DFT results

1. 4H-SiC, substitutional Co impurity at the Si site (Co$_{\mathrm{Si}}$), 4H phase, 1×10²⁰ cm⁻³ defects on Si h sites, charge state +1, without free-carrier scattering, orientationally averaged: r2SCAN + T-matrix and Boltzmann transport (remark: this method missed its lab check on dopants that give free carriers; the defect's scattering is probably a little low) lattice thermal conductivity κ$_{L}$ at 200 K 426 W m-1 K-1, lattice thermal conductivity κ$_{L}$ at 400 K 164 W m-1 K-1, lattice thermal conductivity κ$_{L}$ at 600 K 108 W m-1 K-1